CdZn2STe2 (P3m1, #156), (11-20) slab, thickness t = 4.2 Å; HSE06; electron affinity χ: 2.99 eV
ScAl2B3N6 (Cm), Sn substituting for Al (site 2 of 2), 1 in 6; PBEsol (remark: doubtful: the moment doesn't fit the electron count, so bands are partly filled on this k-mesh); net spin magnetization integrated over the cell: 0.519 μ_B; highest spin moment of any atom: 0.059 μ_B
GaAl3As3Sb (Amm2, #38), tin-on-aluminum substitution (SnAl) (next to 2 As and 2 Sb), 1 out of 12; BEEF-vdW (remark: doubtful: it includes the strain energy of another functional's geometry); substitution energy E_sub: 1.37 eV
manganese platinum sulfide (Mn3PtS8) (R-3m, #166); r2SCAN+rVV10; length of lattice vector a: 6.781 Å; lattice constant c: 17.16 Å; density: 4.492 g/cm3; mean nearest-neighbour distance: 2.348 Å; mean interlayer d-spacing: 5.721 Å
AgHgSCl (Pmma, #51); PBEsol+D3(BJ); conduction-band effective mass: 0.34 m_e
Tl2RuCl2Br4 (C2/m, #12), (001) slab, thickness t = 11.7 Å; HSE06 (remark: doubtful: it includes the strain energy of another functional's geometry); surface energy: 0.04 J m-2
intermetallic Ir7Rh2 (P-31m, #162), (10-10) slab, thickness t = 8.1 Å; r2SCAN+SOC (remark: doubtful); DOS near EF (about ±0.2 eV): 1.219 states/eV per atom
Sc2Zr2Se3S3 (Pm, #6); LDA; DOS near EF (about ±0.4 eV): 0.310 states/eV per atom
intermetallic Ti4VPd3 (P4/mmm, #123), (110) slab, thickness t = 10.2 Å; LDA; electron work function: 3.87 eV
intermetallic V4Ru4Ni5 (I4/m, #87), (100) slab, thickness t = 13.8 Å; LDA; electron work function: 4.06 eV
Mn6Ge2P (P-62m, #189), (10-10) slab, thickness t = 21.9 Å; r²SCAN; surface energy: 1.67 J m-2
SbGaSe2Te (Pm, #6), atomically thin sheet, 1L; rev-vdW-DF2 (remark: doubtful); VBM depth below vacuum: 5.61 eV
ZrSbSe (Immm, #71), (100) slab, thickness t = 3.8 Å; LDA; DOS near EF (about ±0.2 eV): 0.210 states/eV per atom
Cd3ZnS2Te2 (P3m1, #156); HSE06; calculated direct band gap: 0.961 eV; hole conductivity effective mass (directional harmonic mean): 0.343 m_e
HfTi3C2N2 (P4mm, #99), (110) slab, thickness t = 4.4 Å; r2SCAN+SOC; electron work function: 2.90 eV
GeSi2 (I41/amd, #141), (110) slab, film thickness: 9.6 Å, termination: H; optPBE-vdW; electron affinity χ: 3.75 eV
Ga6NP3As2 (P1, #1), neutral antisite nitrogen on the phosphorus sublattice (NP) (site 2 of 3), 24-atom supercell, referenced to the pure elements; PBEsol; defect formation energy: 1.25 eV
intermetallic Ti3Rh4Pd (P4/mmm, #123); r²SCAN; volume per atom: 14.7 A^3/atom
WMo2Se2Te4 (P-6m2, #187), antimony-on-tungsten substitution (SbW), 1 out of 4; PBEsol (remark: doubtful); net spin magnetization integrated over the cell: 0.000 μ_B; highest spin moment of any atom: 0.000 μ_B
intermetallic Pd8AuIn2 (Immm, #71), (001) slab, thickness t = 12.0 Å; r²SCAN; mean nearest-neighbour distance: 2.699 Å; film thickness (nucleus to nucleus): 10.70 Å; smallest interatomic separation: 2.652 Å
tin mercury sulfide (Sn2HgS3) (I4/mmm, #139); r²SCAN; formation energy from the elements: -0.31 eV atom⁻¹
CrAsTe (P213, #198), (001) slab, thickness t = 6.3 Å; r²SCAN; magnetization M: 1.00 μ_B/atom
MgGaAs (C2), (001) surface, 22.5 Å film; r²SCAN; mean nearest-neighbour distance: 2.558 Å; film thickness (nucleus to nucleus): 19.62 Å; smallest interatomic separation: 2.483 Å
intermetallic V13Mo3 (Amm2, #38), neutral vacant vanadium site (Va_{V}) (site 3 of 7), 32-atom supercell; r2SCAN+rVV10; DOS near EF (about ±0.4 eV): 1.245 states/eV per atom